First-principles data

CaP (space group P-62m) by HSE06 => computed minimum direct band gap 1.74 eV
tetragonal CuGa4Pt (space group P4/mmm) by r2SCAN, from the Fermi surface => average plasma frequency ωp 7.58 eV
orthorhombic ordered Mg1.5Zn0.5Au (space group Cmmm) by r²SCAN => magnetization M 0.00 Bohr magnetons per atom
tetragonal Co2GdGe2 (space group I4/mmm) by r²SCAN => formation energy from the elements -0.52 eV atom⁻¹